First-principles data

## (001) SrTiO3/BaZrO3 perovskite SL, 1 and 1 cation planes in turn, stress-free, space group Pc, pseudocubic axes a ≤ b
GGA-PBEsol results
remark: the same calculation in r2SCAN+rVV10 missed its lab check; the cell is polar, so this may be a frozen ferroelectric's response; omits the quantum motion that keeps real SrTiO3 non-polar
soft-mode frequency along a: 125 cm-1
soft-mode frequency along b: 125 cm-1
soft-mode frequency along c: 191 cm-1
soft-mode share of the ionic permittivity along a: 0.10
soft-mode share of the ionic permittivity along b: 0.10
soft-mode share of the ionic permittivity along c: 0.54

## TiO2 anatase, (112) film, -3% epitaxial strain, C2/c phase, ideal anatase axes, a ≤ b
DFT-LDA results
remark: the same calculation in r2SCAN+rVV10 missed its lab check; r2SCAN+rVV10 missed a lab check of how strain shifts anatase's soft mode
soft-mode frequency along a: 238 cm-1
soft-mode frequency along b: 238 cm-1
soft-mode frequency along c: 363 cm-1
soft-mode share of the ionic permittivity along a: 0.44
soft-mode share of the ionic permittivity along b: 0.44
soft-mode share of the ionic permittivity along c: 0.94

## (Ga, Cl) co-doped anatase TiO2 (1 Ga_Ti + 1 Cl_O in 16 f.u.), energetically preferred among sampled configurations, mechanically free, P1 structure, axes a ≤ b of the anatase parent cell
r²SCAN+rVV10 results
remark: this method missed its lab check; the cell is polar, so this may be a frozen ferroelectric's response
soft-mode frequency along a: 254 cm-1
soft-mode frequency along b: 242 cm-1
soft-mode frequency along c: 324 cm-1
soft-mode share of the ionic permittivity along a: 0.21
soft-mode share of the ionic permittivity along b: 0.47
soft-mode share of the ionic permittivity along c: 0.35

## Ruddlesden-Popper Sr3Ti2O7, (001) film at -1% biaxial strain, space group I4/mmm, the ideal Ruddlesden-Popper cell's axes a ≤ b
GGA-PBEsol results
remark: the same calculation in r2SCAN+rVV10 missed its lab check; r2SCAN+rVV10 missed a lab check of how strain shifts anatase's soft mode
soft-mode frequency along a: 136 cm-1
soft-mode frequency along b: 136 cm-1
soft-mode frequency along c: 188 cm-1
soft-mode share of the ionic permittivity along a: 0.34
soft-mode share of the ionic permittivity along b: 0.34
soft-mode share of the ionic permittivity along c: 0.39

## superlattice built from repeated rutile TiO2/HfO2 (001) bilayers, 7 and 1 cation planes in turn, stress-free, space group Pmna, the ideal rutile cell's axes a ≤ b
r²SCAN+rVV10 results
remark: this method missed its lab check; undoped rutile TiO2 comes out much too soft
soft-mode frequency along a: 51 cm-1
soft-mode frequency along b: 51 cm-1
soft-mode frequency along c: 72 cm-1
soft-mode share of the ionic permittivity along a: 0.23
soft-mode share of the ionic permittivity along b: 0.23
soft-mode share of the ionic permittivity along c: 0.55

## perovskite CdZrO3, stress-free, space group R3c, pseudocubic axes a ≤ b ≤ c
r²SCAN+rVV10 results
remark: this method missed its lab check
soft-mode frequency along a: 116 cm-1
soft-mode frequency along b: 116 cm-1
soft-mode frequency along c: 116 cm-1
soft-mode share of the ionic permittivity along a: 0.10
soft-mode share of the ionic permittivity along b: 0.10
soft-mode share of the ionic permittivity along c: 0.11

## B1 MgO with 8 substitutional Be on the Mg sublattice per 16-formula-unit supercell, single stress-free SQS cell, P1, axes apc ≤ bpc ≤ cpc
DFT-LDA results
remark: the same calculation in r2SCAN+rVV10 missed its lab check; the rock-salt cell is probably only metastable
soft-mode frequency along a: 114 cm-1
soft-mode frequency along b: 114 cm-1
soft-mode frequency along c: 120 cm-1
soft-mode share of the ionic permittivity along a: 0.40
soft-mode share of the ionic permittivity along b: 0.07
soft-mode share of the ionic permittivity along c: 0.11

## perovskite CaZrO3, (110) film at -2% biaxial strain, space group Pnma, pseudocubic axes a ≤ b
DFT-LDA results
remark: the same calculation in r2SCAN+rVV10 missed its lab check; r2SCAN+rVV10 missed a lab check of how strain shifts anatase's soft mode
soft-mode frequency along a: 195 cm-1
soft-mode frequency along b: 195 cm-1
soft-mode frequency along c: 104 cm-1
soft-mode share of the ionic permittivity along a: 0.17
soft-mode share of the ionic permittivity along b: 0.17
soft-mode share of the ionic permittivity along c: 0.44

## 16-formula-unit anatase TiO2 cell containing 2 Y_Ti and 1 oxygen vacancy (V_O), energetically preferred among sampled configurations, mechanically free, P1 structure, axes a ≤ b of the anatase parent cell
r²SCAN+rVV10 results
remark: this method missed its lab check; the anatase cell is probably only metastable; functionals disagree on whether it's polar; the cell is polar, so this may be a frozen ferroelectric's response
soft-mode frequency along a: 247 cm-1
soft-mode frequency along b: 258 cm-1
soft-mode frequency along c: 307 cm-1
soft-mode share of the ionic permittivity along a: 0.14
soft-mode share of the ionic permittivity along b: 0.23
soft-mode share of the ionic permittivity along c: 0.13

## (Zn, Ta) co-doped rutile TiO2 with 1 Zn and 2 Ta on Ti sites in 8 formula units, lowest-energy configuration found, zero stress, space group Imm2, ideal rutile axes a ≤ b
GGA-PBEsol results
remark: the same calculation in r2SCAN+rVV10 missed its lab check; functionals disagree on whether it's polar; the cell is polar, so this may be a frozen ferroelectric's response; undoped rutile TiO2 comes out much too soft
soft-mode frequency along a: 47 cm-1
soft-mode frequency along b: 47 cm-1
soft-mode frequency along c: 76 cm-1
soft-mode share of the ionic permittivity along a: 0.33
soft-mode share of the ionic permittivity along b: 0.33
soft-mode share of the ionic permittivity along c: 0.45

## rutile TiO2 with 2 In for Ti and 2 F for O in 8 formula units, lowest arrangement found, stress-free, space group Amm2, the ideal rutile cell's axes a ≤ b
r²SCAN+rVV10 results
remark: this method missed its lab check; undoped rutile TiO2 comes out much too soft
soft-mode frequency along a: 124 cm-1
soft-mode frequency along b: 124 cm-1
soft-mode frequency along c: 117 cm-1
soft-mode share of the ionic permittivity along a: 0.12
soft-mode share of the ionic permittivity along b: 0.12
soft-mode share of the ionic permittivity along c: 0.12

## Sc-doped anatase TiO2 with 4 Sc substituting for Ti and 2 oxygen vacancies per 8 formula units, lowest-energy arrangement identified, zero stress, space group C2/m, ideal anatase cell setting with a ≤ b
DFT-LDA results
remark: the same calculation in r2SCAN+rVV10 missed its lab check; the anatase cell is partly reconstructed
soft-mode frequency along a: 148 cm-1
soft-mode frequency along b: 335 cm-1
soft-mode frequency along c: 335 cm-1
soft-mode share of the ionic permittivity along a: 0.18
soft-mode share of the ionic permittivity along b: 0.39
soft-mode share of the ionic permittivity along c: 0.27

## 12-formula-unit anatase TiO2 cell containing 1 Be_Ti and 1 oxygen vacancy (V_O), lowest-energy ordering found, mechanically free, monoclinic Cm, ideal anatase axes chosen so that a ≤ b
GGA-PBEsol results
remark: the same calculation in r2SCAN+rVV10 missed its lab check
soft-mode frequency along a: 79 cm-1
soft-mode frequency along b: 287 cm-1
soft-mode frequency along c: 336 cm-1
soft-mode share of the ionic permittivity along a: 0.32
soft-mode share of the ionic permittivity along b: 0.14
soft-mode share of the ionic permittivity along c: 0.29

## perovskite compound SrTiO3, (001) film clamped to the lattice of BaSnO3, space group Ima2, pseudocubic axes a ≤ b
r²SCAN+rVV10 results
remark: this method missed its lab check; the cell is polar, so this may be a frozen ferroelectric's response; r2SCAN+rVV10 missed a lab check of how strain shifts anatase's soft mode; omits the quantum motion that keeps real SrTiO3 non-polar
soft-mode frequency along a: 92 cm-1
soft-mode frequency along b: 92 cm-1
soft-mode frequency along c: 146 cm-1
soft-mode share of the ionic permittivity along a: 0.23
soft-mode share of the ionic permittivity along b: 0.23
soft-mode share of the ionic permittivity along c: 0.23

## perovskite SrHfO3 with 1 Sr substituting for Hf and 1 O vacancy per 8 formula units, lowest-energy configuration found, zero stress, space group P1, pseudocubic axes with a ≤ b ≤ c
GGA-PBEsol results
remark: the same calculation in r2SCAN+rVV10 missed its lab check
soft-mode frequency along a: 220 cm-1
soft-mode frequency along b: 190 cm-1
soft-mode frequency along c: 199 cm-1
soft-mode share of the ionic permittivity along a: 0.10
soft-mode share of the ionic permittivity along b: 0.08
soft-mode share of the ionic permittivity along c: 0.09

## 8-formula-unit CaTiO3 perovskite supercell with 1 La substituted for Ca and 1 N for O, lowest-energy configuration found, zero stress, space group P1, pseudocubic axes with a ≤ b ≤ c
DFT-LDA results
remark: the same calculation in r2SCAN+rVV10 missed its lab check; functionals disagree on how polar it is; the cell is polar, so this may be a frozen ferroelectric's response
soft-mode frequency along a: 148 cm-1
soft-mode frequency along b: 95 cm-1
soft-mode frequency along c: 68 cm-1
soft-mode share of the ionic permittivity along a: 0.21
soft-mode share of the ionic permittivity along b: 0.13
soft-mode share of the ionic permittivity along c: 0.57

## rutile-structured TiO2 with In-for-Ti and Cl-for-O substitutions (1 and 1, respectively, per 8-f.u. supercell), most stable of the configurations tested, unstressed, monoclinic Cm, axes as in ideal rutile with a ≤ b
GGA-PBEsol results
remark: the same calculation in r2SCAN+rVV10 missed its lab check; the cell is polar, so this may be a frozen ferroelectric's response; undoped rutile TiO2 comes out much too soft
soft-mode frequency along a: 49 cm-1
soft-mode frequency along b: 49 cm-1
soft-mode frequency along c: 222 cm-1
soft-mode share of the ionic permittivity along a: 0.36
soft-mode share of the ionic permittivity along b: 0.29
soft-mode share of the ionic permittivity along c: 0.14

## perovskite SrTiO3 with 2 substitutional La_Sr and 1 V_Sr in 4 formula units, lowest arrangement found, stress-free, space group Amm2, pseudocubic axes a ≤ b ≤ c
GGA-PBEsol results
remark: the same calculation in r2SCAN+rVV10 missed its lab check; the cell is polar, so this may be a frozen ferroelectric's response; omits the quantum motion that keeps real SrTiO3 non-polar
soft-mode frequency along a: 35 cm-1
soft-mode frequency along b: 70 cm-1
soft-mode frequency along c: 53 cm-1
soft-mode share of the ionic permittivity along a: 0.52
soft-mode share of the ionic permittivity along b: 0.16
soft-mode share of the ionic permittivity along c: 0.20

## perovskite compound GdScO3, coherent (001) layer, biaxial misfit strain um = 0%, Pnma phase, pseudo-cubic axes ordered a ≤ b
r²SCAN+rVV10 results
remark: this method missed its lab check; functionals give different space groups; r2SCAN+rVV10 missed a lab check of how strain shifts anatase's soft mode
soft-mode frequency along a: 172 cm-1
soft-mode frequency along b: 130 cm-1
soft-mode frequency along c: 172 cm-1
soft-mode share of the ionic permittivity along a: 0.28
soft-mode share of the ionic permittivity along b: 0.62
soft-mode share of the ionic permittivity along c: 0.27

## anatase TiO2 with 2 Mg for Ti and 2 O vacancies in 8 formula units, lowest arrangement found, stress-free, space group P21, the ideal anatase cell's axes a ≤ b
DFT-LDA results
remark: the same calculation in r2SCAN+rVV10 missed its lab check; the anatase cell is probably only metastable; the anatase cell is partly reconstructed
soft-mode frequency along a: 428 cm-1
soft-mode frequency along b: 175 cm-1
soft-mode frequency along c: 340 cm-1
soft-mode share of the ionic permittivity along a: 0.19
soft-mode share of the ionic permittivity along b: 0.12
soft-mode share of the ionic permittivity along c: 0.18

## rutile-structured TiO2 with Ti-site Te substitution (1 in 16 f.u.), stress-free, space group Fmm2, the ideal rutile cell's axes a ≤ b
r²SCAN+rVV10 results
remark: this method missed its lab check; functionals disagree on how polar it is; the cell is polar, so this may be a frozen ferroelectric's response; its symmetry isn't settled; undoped rutile TiO2 comes out much too soft
soft-mode frequency along a: 0 cm-1
soft-mode frequency along b: 0 cm-1
soft-mode frequency along c: 31 cm-1
soft-mode share of the ionic permittivity along a: 0.79
soft-mode share of the ionic permittivity along b: 0.79
soft-mode share of the ionic permittivity along c: 0.78

## perovskite compound CaTiO3, (110) film clamped to the lattice of SrRuO3, space group Pna21, pseudocubic axes a ≤ b
DFT-LDA results
remark: the same calculation in r2SCAN+rVV10 missed its lab check; the cell is polar, so this may be a frozen ferroelectric's response; r2SCAN+rVV10 missed a lab check of how strain shifts anatase's soft mode
soft-mode frequency along a: 125 cm-1
soft-mode frequency along b: 125 cm-1
soft-mode frequency along c: 139 cm-1
soft-mode share of the ionic permittivity along a: 0.40
soft-mode share of the ionic permittivity along b: 0.40
soft-mode share of the ionic permittivity along c: 0.41

## rutile-structured TiO2 with Ti-site Hf substitution (1 in 8 f.u.), pseudomorphic (110) film on SnO2, Cm symmetry, referred to the ideal rutile axes with a ≤ b
DFT-LDA results
remark: the same calculation in r2SCAN+rVV10 missed its lab check; functionals give different space groups; for one orientation of the dopants; the cell is polar, so this may be a frozen ferroelectric's response; r2SCAN+rVV10 missed a lab check of how strain shifts anatase's soft mode; undoped rutile TiO2 comes out much too soft
soft-mode frequency along a: 36 cm-1
soft-mode frequency along b: 36 cm-1
soft-mode frequency along c: 90 cm-1
soft-mode share of the ionic permittivity along a: 0.20
soft-mode share of the ionic permittivity along b: 0.20
soft-mode share of the ionic permittivity along c: 0.66

## rock-salt MgO with 4 Be for Mg in 16 formula units, one quasi-random cell, (001) film at -2% biaxial strain, space group P1, pseudocubic axes a ≤ b
DFT-LDA results
remark: the same calculation in r2SCAN+rVV10 missed its lab check; r2SCAN+rVV10 missed a lab check of how strain shifts anatase's soft mode
soft-mode frequency along a: 402 cm-1
soft-mode frequency along b: 169 cm-1
soft-mode frequency along c: 265 cm-1
soft-mode share of the ionic permittivity along a: 0.10
soft-mode share of the ionic permittivity along b: 0.11
soft-mode share of the ionic permittivity along c: 0.08